Simulation summary

Q: What does LAK on r2SCAN geometries give for a Zn atom (bonded to 4 O at 1.90 to 2.00 Å) in a-InGaZnO$_{4}$ (cooling rate 270 K/ps) (defect-free, melt-quenched sample 1) (remark: such values missed their lab check; a learned potential made the glass)?
A: The ⁶⁷Zn quadrupole coupling constant (C_Q) is -21.6 MHz.

Q: What does r²SCAN give for an O atom (bonded to 2 In and 1 Ga; 3.59 Å from the defect) at an O vacancy (charge 0; the missing O was bonded to 2 In and 1 Ga; nearest metals Ga at 1.5 Å, In at 1.7 Å, In at 2.7 Å, Ga at 3.1 Å and Ga at 3.2 Å) in amorphous In-Ga mixed oxide with a molar In-to-Ga ratio of 1:1 (remark: such values missed their lab check; a learned potential made the glass)?
A: The C_Q(¹⁷O) is 4.41 MHz and the electric field gradient asymmetry parameter is 0.45.

Q: What does r2SCAN+rVV10 give for the reaction (O)2AlCl* + H2O → (O)2Al(OH)* + HCl (co-reactant's ligand exchange; following O-H* + AlCl3 → O-AlCl2* + HCl and then O-H* + O-AlCl2* → (O)2AlCl* + HCl; the grafted Al is bonded to two O and one OH of the surface) on hydroxyl-covered α-Al$_{2}$O$_{3}$(0001) surface bearing 15.3 bridging OH groups nm⁻² (1.37 nm² surface cell) (remark: this method missed its lab check on barriers; the saddle may be that of another motion)?
A: The forward reaction barrier from the adsorbed state is 0.58 eV, the apparent activation energy (TS relative to the separated reactants) is -0.11 eV, the E$_{a}$,rev (from an intermediate) is 0.27 eV and the overall barrier height, largest energy difference between any state and a later, higher one, counting desorption is 1.24 eV.

Task: estimate the ωB97M(2)//PBE0-D3(BJ) result for the gas-phase reaction SiMe3(CH2Ph) → SiMe3 + CH2Ph.
Answer: bond dissociation enthalpy, ΔH_298 344.2 kJ/mol